With HSE06, we obtain for the orthorhombic Fr2TeS2(1 1 0) surface (space group Cmc21, No. 36) (6.4-Å-thick slab) a valence band maximum below the vacuum level of 3.77 eV.
With PBEsol, we obtain for the point defect Si_As in cubic Cu3AsS4 (space group P-43m, No. 215) (sublattice concentration 1/4) a DOS within ~0.4 eV of EF of 0.418 states/eV per atom.
With GAM, we obtain for the point defect Pb_Mg in trigonal Ca2MgCu2 (space group P-3m1, No. 164) (sublattice concentration 1/6) (remark: doubtful: it relaxed to a cell whose proportions differ from the given one's by over 8%) a DOS within ~0.4 eV of EF of 0.667 states/eV per atom.
With HSE06, we obtain for the (100) surface of SrCa2Zn2 (space group I4/mmm) (4.9 Å film) (remark: doubtful: it includes the strain energy of another functional's geometry) a surface energy of 0.42 J m⁻².
With HSE06, we obtain for the monoclinic Ag4Cu(0 0 1) surface (space group C2/c, No. 15) (4.6-Å-thick slab) (remark: doubtful) a workfunction of 4.51 eV.
Calculations on the tetragonal Cr2Mn3Al(1 0 1) surface (space group P4/mmm, No. 123) (10.6-Å-thick slab) with PBEsol (remark: doubtful) yield a nearest-neighbor distance averaged over all atoms of 2.379 Å, a slab thickness between the outermost nuclei of 9.763 Å and a shortest nearest-neighbor distance of 2.311 Å.
Calculations on monoclinic AgAuTa2S6 (space group C2/m, No. 12) with MACE-MPA-0 (machine-learned potential) yield a Hill-averaged shear modulus GH of 27.70 GPa, a Hill Young's modulus EH of 74.45 GPa, a highest zone-center phonon frequency of the computed cell of 367.1 1/cm, a mixing energy relative to AgTaS3 and AuTaS3 in the Cmcm structure of -8.599 meV atom⁻¹, a νH of 0.344 and a vL (polycrystal) of 3.937 km/s.
Calculations on the point defect Cl_S (next to 2 As) in orthorhombic As2S5 (space group Fdd2, No. 43) (sublattice concentration 1/30) with PBE0 (remark: doubtful) yield a computed max. energy gap near EF of 2.588 eV. Experiment gives undoped As2S5 (amorphous) an optical gap of 2.2 eV (optical absorption edge).